Computed values

## Li2SnF6 (#150), (10-10) plane strained biaxially by +2%
PBEsol results
mean electron effective mass: 0.78 electron masses

## Cs2TlAlCl6 (#225), (111) plane strained biaxially by -1.5%
r2SCAN results
volume: 30.8 Å³ per atom